When strontium aluminum niobate (Sr₂AlNbO₆) [I4/m] (+2.4% uniaxial strain along [110]) is calculated with BEEF-vdW (remark: doubtful), the E(ε) − E(0) is 4.109 meV atom⁻¹ and the uniaxial stress (tension positive) is 4.502 GPa.
When wurtzite gallium(III) arsenide (-1.5% biaxial strain in the (11-20) plane) is calculated with GFN1-xTB (tight binding), the E(ε) − E(0) is 3.713 meV atom⁻¹ and the average in-plane stress (σxx + σyy)/2 (tensile > 0) is -1.664 GPa.
We ran PBEsol on MoGeO₂ [R-3m] (-3% uniaxial strain along [11-20]) (remark: doubtful) and found that its E(ε) − E(0) is 7.691 meV atom⁻¹.
When HfZrSnSe₆ [P312] (-0.5% biaxial strain in the (0001) plane) is calculated with r2SCAN+D3(BJ), the E(ε) − E(0) is 0.531 meV atom⁻¹ and the average in-plane stress (σxx + σyy)/2 (tensile > 0) is -0.666 GPa.
We ran PBEsol on beta-silicon nitride [P6₃/m] (+2.25% shear strain between [0001] and [1-100]) and found that its E(ε) − E(0) is 1.597 meV atom⁻¹ and its shear stress τ is 2.172 GPa.
When ordered BeS₀.₅Te₀.₅ [I-42d] (+3.6% biaxial strain in the (001) plane) is calculated with PET-OMat-S (machine-learned potential), the E(ε) − E(0) is 16.84 meV atom⁻¹ and the average in-plane stress (σxx + σyy)/2 (tensile > 0) is 3.972 GPa.
We ran PBEsol on Y2SSe2 [Immm] (+3% biaxial strain in the (100) plane) and found that its E(ε) − E(0) is 16.64 meV atom⁻¹ and its average in-plane stress (σxx + σyy)/2 (tensile > 0) is 3.177 GPa.
We ran PET-OMat-S (machine-learned potential) on A15 Mo₃Ir (+2% uniaxial strain along [111], other dimensions held) and found that its E(ε) − E(0) is 6.532 meV atom⁻¹ and its uniaxial stress (tension positive) is 6.605 GPa.
When In₅GaP₄Sb₂ [C222] (+1% uniaxial strain along [010]) is calculated with MACE-MPA-0 (machine-learned potential), the E(ε) − E(0) is 0.341 meV atom⁻¹ and the uniaxial stress (tension positive) is 0.394 GPa.
We ran PET-OMat-S (machine-learned potential) on Mn₂B₂Si [Cmmm] (-1.6% biaxial strain in the (001) plane) (remark: doubtful: it relaxed to a cell whose proportions differ from the given one's by over 8%) and found that its E(ε) − E(0) is 4.263 meV atom⁻¹ and its average in-plane stress (σxx + σyy)/2 (tensile > 0) is -3.203 GPa.
When InAu₂Sb [R-3m] (+2.4% uniaxial strain along [1-100]) is calculated with HSEsol (remark: doubtful), the E(ε) − E(0) is -1.093 meV atom⁻¹.
When Y₂LuAlO₆ [R-3] (+2% biaxial strain in the (10-10) plane, other dimensions held) is calculated with SevenNet-l3i5+D3(BJ) (machine-learned potential), the E(ε) − E(0) is 9.279 meV atom⁻¹ and the average in-plane stress (σxx + σyy)/2 (tensile > 0) is 5.908 GPa.
When cubic calcium metasilicate perovskite (+4.5% biaxial strain in the (110) plane, other dimensions held) is calculated with optPBE-vdW, the E(ε) − E(0) is 57.08 meV atom⁻¹ and the average in-plane stress (σxx + σyy)/2 (tensile > 0) is 19.84 GPa.
When 1T-tin(IV) selenide [P-3m1] (+1.5% uniaxial strain along [11-20]) is calculated with PET-OMat-S+D3(BJ) (machine-learned potential), the E(ε) − E(0) is 1.042 meV atom⁻¹ and the uniaxial stress (tension positive) is 0.755 GPa.
When rock-salt cadmium(II) sulfide (-1% uniaxial strain along [111]) is calculated with MS-B86bl, the E(ε) − E(0) is 0.705 meV atom⁻¹ and the uniaxial stress (tension positive) is -0.896 GPa.
When GaAl₂P₃ [P3m1] (-3.6% biaxial strain in the (0001) plane, other dimensions held) is calculated with r2SCAN, the E(ε) − E(0) is 41.01 meV atom⁻¹ and the average in-plane stress (σxx + σyy)/2 (tensile > 0) is -9.523 GPa.
When zinc(II) sulfide (ZnS) [R3m] (+1.5% biaxial strain in the (0001) plane) is calculated with PET-OMAD-S (machine-learned potential), the E(ε) − E(0) is 4.039 meV atom⁻¹ and the average in-plane stress (σxx + σyy)/2 (tensile > 0) is 2.215 GPa.
We ran MACE-MPA-0 (machine-learned potential) on scandium dioxide (ScO₂) [P-1] (+3% uniaxial strain along [001], other dimensions held) and found that its E(ε) − E(0) is 5.458 meV atom⁻¹ and its uniaxial stress (tension positive) is 4.824 GPa.
We ran LDA on half-Heusler TaFeSb [F-43m] (+0.8% biaxial strain in the (111) plane) and found that its E(ε) − E(0) is 2.043 meV atom⁻¹ and its average in-plane stress (σxx + σyy)/2 (tensile > 0) is 2.580 GPa.
When PbSnSe₂ [P4/mmm] (-1.6% biaxial strain in the (001) plane) is calculated with LDA, the E(ε) − E(0) is 7.631 meV atom⁻¹ and the average in-plane stress (σxx + σyy)/2 (tensile > 0) is -2.880 GPa.
We ran PET-OMAD-S (machine-learned potential) on Be3ZnS2Se2 [R3m] (-4.5% biaxial strain in the (0001) plane, other dimensions held) and found that its E(ε) − E(0) is 43.52 meV atom⁻¹ and its average in-plane stress (σxx + σyy)/2 (tensile > 0) is -10.03 GPa.
We ran PET-MAD-S 1.6 (machine-learned potential) on Zr8AgAuIn2 [C2/m] (+3% biaxial strain in the (001) plane, other dimensions held) and found that its E(ε) − E(0) is 19.16 meV atom⁻¹ and its average in-plane stress (σxx + σyy)/2 (tensile > 0) is 4.476 GPa.
When Sn₂Ge₇Si₃ [P3m1] (+3% shear strain between [1-100] and [11-20]) is calculated with SG4, the E(ε) − E(0) is 2.187 meV atom⁻¹ and the shear stress τ is 0.954 GPa.
We ran r2SCAN on orthorhombic lanthanum gallate (+1.2% shear strain between [100] and [010]) and found that its E(ε) − E(0) is 0.521 meV atom⁻¹ and its shear stress τ is 1.171 GPa.
We ran MS1 on Ga2Se2Te [I41md] (+4.5% biaxial strain in the (100) plane, other dimensions held) and found that its E(ε) − E(0) is 18.83 meV atom⁻¹ and its average in-plane stress (σxx + σyy)/2 (tensile > 0) is 2.273 GPa.
We ran PET-OMat-S (machine-learned potential) on WP2 [C2/m] (+3% biaxial strain in the (100) plane, other dimensions held) and found that its E(ε) − E(0) is 31.86 meV atom⁻¹ and its average in-plane stress (σxx + σyy)/2 (tensile > 0) is 10.71 GPa.
When InGaAl2N4 [R-3m] (-1% biaxial strain in the (0001) plane) is calculated with r2SCAN, the E(ε) − E(0) is 3.903 meV atom⁻¹ and the average in-plane stress (σxx + σyy)/2 (tensile > 0) is -6.349 GPa.
We ran PBEsol on FrYSe₂ [R-3m] (+1.6% uniaxial strain along [11-20]) and found that its E(ε) − E(0) is 1.310 meV atom⁻¹ and its uniaxial stress (tension positive) is 0.816 GPa.
When AgCuAsO₄ [I-4] (+4.5% shear strain between [100] and [001]) is calculated with SevenNet-0 (machine-learned potential), the E(ε) − E(0) is 1.415 meV atom⁻¹ and the shear stress τ is 0.692 GPa.
When LaLiSTe [R-3m] (-0.75% biaxial strain in the (10-10) plane) is calculated with r2SCAN+SOC, the E(ε) − E(0) is 0.667 meV atom⁻¹ and the average in-plane stress (σxx + σyy)/2 (tensile > 0) is -0.514 GPa.
When zinc(II) oxide (ZnO) [F-43m] (-0.8% uniaxial strain along [110]) is calculated with optB86b-vdW, the E(ε) − E(0) is 0.268 meV atom⁻¹ and the uniaxial stress (tension positive) is -0.860 GPa.
We ran PBEsol+D3 on SrCu₂O₂ [I4₁/amd] (-1% uniaxial strain along [001]) and found that its E(ε) − E(0) is 0.745 meV atom⁻¹ and its uniaxial stress (tension positive) is -1.747 GPa.